| formula | symmetry | case | method | energy of substitution [eV] |
|---|---|---|---|---|
| tetragonal Ti$_{3}$WAl$_{2}$ | P4/mmm | point defect Re$_{W}$, 1/4 substitution | PET-OMat-S (machine-learned potential) | -0.82 |
| orthorhombic Ca$_{2}$Ni$_{4}$AlSi$_{3}$ | C222 | point defect Sb$_{Si}$ (4-fold site), 1/9 substitution | PET-OMAD-S (machine-learned potential) | 0.34 |